compound  symmetry  functional  result
AgI4  P1  r2SCAN+rVV10  hole mass (at 19° from [111]) 0.49 m_e; hole mass (at 31° from the normal to the bc plane) 2.5 m_e; hole mass (at 19° from [1−11]) 9.0 m_e
Zn2SrN2  P-3m1  r2SCAN meta-GGA  hole mass (in the ab plane) 0.62 m_e; hole mass (along c) 1.4 m_e
NpOCl  R-3m  r2SCAN+rVV10  hole mass (in the ab plane) 7.4 m_e; hole mass (along c) 45 m_e
Bi4As2Se3  P-3m1  r2SCAN+rVV10  hole mass (in the ab plane) 0.24 m_e; hole mass (along c) 0.81 m_e
YRaLiO3  Cmcm  r2SCAN meta-GGA  hole mass (along a) 2.0 m_e; hole mass (along b) 2.5 m_e; hole mass (along c) 3.3 m_e
RhVO4  Pnc2  r2SCAN meta-GGA  hole mass (along a) 0.67 m_e; hole mass (along b) 1.8 m_e; hole mass (along c) 2.0 m_e
ZnTeO4  Pnc2  r2SCAN meta-GGA  hole mass (along c) 0.65 m_e; hole mass (along b) 3.8 m_e; hole mass (along a) 31 m_e
Pu2MgCs2S6  C2/m  r2SCAN+rVV10  hole mass (at 4° from a) 1.7 m_e; hole mass (along b) 4.4 m_e; hole mass (at 4° from the normal to the ab plane) 18 m_e